Calculated properties

I6 K2 Mg1 Pb1 in Fm-3m by HSE06 → computed smallest direct gap 3.150 eV